{"formula": "BaSb2O6", "sg": "P-31m", "xc": "HSE06, of the electrons alone, at long wavelengths", "birefringence Δn": 0.126, "optical refractive index": 1.764}
{"formula": "Hf2Ba3O7", "sg": "I4/mmm", "xc": "r2SCANh, of the electrons alone, at long wavelengths", "birefringence Δn": 0.011, "optical refractive index": 1.999}
{"formula": "BeCu2SiTe4", "sg": "I-42m", "xc": "HSEsol, of the electrons alone, at long wavelengths", "birefringence Δn": 0.092, "optical refractive index": 2.991}
{"formula": "Zn5TeSe4", "sg": "I-4", "xc": "r2SCANh, of the electrons alone, at long wavelengths", "birefringence Δn": 0.002, "optical refractive index": 2.523}
{"formula": "GaCl2", "sg": "Pnna", "xc": "r2SCANh, of the electrons alone, at long wavelengths", "birefringence Δn": 0.079, "optical refractive index": 1.775}
{"formula": "Hf3SnO8", "sg": "P2", "xc": "r2SCAN, of the electrons alone, at long wavelengths", "birefringence Δn": 0.069, "optical refractive index": 2.077}
{"formula": "HfOS", "sg": "P213", "xc": "r2SCAN, of the electrons alone, at long wavelengths", "birefringence Δn": 0.000, "optical refractive index": 2.554}
{"formula": "Ba2Si5N8", "sg": "Pmn21", "xc": "r2SCAN, of the electrons alone, at long wavelengths", "birefringence Δn": 0.018, "optical refractive index": 2.146}
{"formula": "LuYO2(O2)", "sg": "P3m1", "xc": "HSE06, of the electrons alone, at long wavelengths", "birefringence Δn": 0.046, "optical refractive index": 1.874}
{"formula": "beta-Li3AsO4", "xc": "r2SCANh, of the electrons alone, at long wavelengths", "birefringence Δn": 0.019, "optical refractive index": 1.614}
{"formula": "ScAgS2", "sg": "R3m", "xc": "r2SCANh, of the electrons alone, at long wavelengths", "birefringence Δn": 0.063, "optical refractive index": 2.609}
{"formula": "Ga2SrAs2O7", "sg": "R32", "xc": "HSE06, of the electrons alone, at long wavelengths", "birefringence Δn": 0.102, "optical refractive index": 1.714}